With DD-PBE0 on HSE06 geometries, we obtain for Mo on Al's site in wurtzite AlN [P63mc] (charge 0, spin 1/2, about Cs symmetry, nucleus: Al with 4 N at 1.88 to 1.89 Å, 3.13 Å from the atom with the most spin, mean of 2 alike) (remark: the ground state is unsure; the isotropic part lacks core polarization) an isotropic ²⁷Al hyperfine coupling a of 16.8 MHz and an axial ²⁷Al hyperfine coupling b (A∥ = a + 2b) of 1.58 MHz.